DFT results

1. the gas-phase dissociative ionization e⁻ + InCpMe → InMe⁺ + Cp + 2 e⁻: CCSD(T)//ωB97X-D3(BJ) (remark: not checked against measurements) thermodynamic threshold (T = 0 K) 8.61 eV
2. SnI⁻ formation by electron attachment to gas-phase SnHI with loss of a neutral hydrogen atom: ωB97M-V//ωB97X-D3(BJ) (remark: not checked against measurements) thermodynamic threshold (T = 0 K) 0.99 eV
3. the gas-phase dissociative electron attachment e⁻ + BCl2(O2CH) → BCl2 + O2CH⁻: PBE0-D3(BJ)//ωB97X-D3(BJ) (remark: not checked against measurements) thermodynamic threshold (T = 0 K) 2.02 eV
4. the gas-phase ion-pair formation e⁻ + MoOS → MoS⁺ + O⁻ + e⁻: B2GP-PLYP-D3(BJ)//ωB97X-D3(BJ) (remark: not checked against measurements; spin-contaminated) thermodynamic threshold (T = 0 K) 12.63 eV
5. the gas-phase dissociative ionization e⁻ + SeH(tBu) → SeH + tBu⁺ + 2 e⁻: r2SCAN-D4//ωB97X-D3(BJ) (remark: not checked against measurements) thermodynamic threshold (T = 0 K) 9.07 eV
6. gas-phase ion-pair formation e⁻ + Mo(NtBu) → Mo⁻ + NtBu⁺ (rearranged) + e⁻: r2SCAN-D4//ωB97X-D3(BJ) (remark: not checked against measurements; a ground state's spin is unsure) thermodynamic threshold (T = 0 K) 8.44 eV
7. dissociative ionization of gaseous BBrI into BBr + I⁺ + 2 e⁻ by electron impact: B2GP-PLYP-D3(BJ)//ωB97X-D3(BJ) (remark: not checked against measurements) thermodynamic threshold (T = 0 K) 12.34 eV
8. the gas-phase dissociative electron attachment e⁻ + BHEt2 → BHEt + C2H5⁻: ωB97M-V//ωB97X-D3(BJ) (remark: not checked against measurements) thermodynamic threshold (T = 0 K) 4.59 eV
9. gas-phase negative ion formation via e⁻ + AlHF → AlF + H⁻: B2GP-PLYP-D3(BJ)//ωB97X-D3(BJ) (remark: not checked against measurements) thermodynamic threshold (T = 0 K) 0.87 eV
10. gas-phase dissociative ionization e⁻ + Si(vinyl)F3 → SiF3 + C2H3⁺ + 2 e⁻: r2SCAN-D4//ωB97X-D3(BJ) (remark: not checked against measurements) thermodynamic threshold (T = 0 K) 13.05 eV
11. dissociative ionization of gaseous RuH3 by electron impact to give rearranged RuH2⁺, neutral H and 2 outgoing electrons: r2SCAN-D4//ωB97X-D3(BJ) (remark: not checked against measurements) thermodynamic threshold (T = 0 K) 10.31 eV
12. gas-phase ion-pair dissociation e⁻ + GeH2F2 → GeHF2⁺ + H⁻ + e⁻: r2SCAN-D4//ωB97X-D3(BJ) (remark: not checked against measurements) thermodynamic threshold (T = 0 K) 11.80 eV
13. the gas-phase ion-pair formation e⁻ + AlH2(AsH3) → AlH(AsH3)⁺ + H⁻ + e⁻: PBE0-D3(BJ)//ωB97X-D3(BJ) (remark: not checked against measurements) thermodynamic threshold (T = 0 K) 8.70 eV
14. gas-phase dissociative ionization e⁻ + GeMe(CF3) → GeMe + CF3⁺ + 2 e⁻: r2SCAN-D4//ωB97X-D3(BJ) (remark: not checked against measurements) thermodynamic threshold (T = 0 K) 11.73 eV
15. the gas-phase dissociative ionization e⁻ + SnCl2(NMe2) → SnCl2⁺ + NMe2 + 2 e⁻: r2SCAN-D4//ωB97X-D3(BJ) (remark: not checked against measurements) thermodynamic threshold (T = 0 K) 10.91 eV
16. the gas-phase dissociative electron attachment e⁻ + GeH3(NiPr2) → GeH3 + NiPr2⁻: B2GP-PLYP-D3(BJ)//ωB97X-D3(BJ) (remark: not checked against measurements) thermodynamic threshold (T = 0 K) 2.26 eV
17. EI fragmentation pathway AuH + e⁻ → Au⁺ + H + 2e⁻ (gas phase): B2GP-PLYP-D3(BJ)//ωB97X-D3(BJ) (remark: not checked against measurements) thermodynamic threshold (T = 0 K) 12.18 eV
18. gas-phase dissociative electron attachment e⁻ + Si(allyl)Cl3 → Si(allyl)Cl2⁻ (rearranged) + Cl: r2SCAN-D4//ωB97X-D3(BJ) (remark: not checked against measurements) thermodynamic threshold (T = 0 K) 2.47 eV
19. the gas-phase dissociative electron attachment e⁻ + PtCp(OH) → PtCp⁻ + OH: ωB97M-V//ωB97X-D3(BJ) (remark: not checked against measurements) thermodynamic threshold (T = 0 K) 2.39 eV
20. gas-phase ion-pair formation e⁻ + WCp(CO)(NO) → WCp(NO)⁻ + CO⁺ + e⁻: B2GP-PLYP-D3(BJ)//ωB97X-D3(BJ) (remark: not checked against measurements; a ground state's spin is unsure; spin-contaminated) thermodynamic threshold (T = 0 K) 15.79 eV
21. gas-phase dissociative ionization e⁻ + Hacac → acac⁺ (rearranged) + H + 2 e⁻, parent molecule: acetylacetone (enol), acac: the neutral radical of the acetylacetonato ligand: ωB97M-V//ωB97X-D3(BJ) thermodynamic threshold (T = 0 K) 12.33 eV
22. the gas-phase ion-pair formation e⁻ + SiH3(SH) → SiH2(SH)⁺ + H⁻ + e⁻: PBE0-D3(BJ)//ωB97X-D3(BJ) (remark: not checked against measurements) thermodynamic threshold (T = 0 K) 10.43 eV
23. the gas-phase dissociative electron attachment e⁻ + SiBr2I → SiBr2⁻ + I: ωB97M-V//ωB97X-D3(BJ) (remark: not checked against measurements) thermodynamic threshold (T = 0 K) -0.11 eV
24. the gas-phase ion-pair formation e⁻ + GaMe2(OtBu) → GaMe2⁺ + OtBu⁻ + e⁻: ωB97M-V//ωB97X-D3(BJ) (remark: not checked against measurements) thermodynamic threshold (T = 0 K) 8.22 eV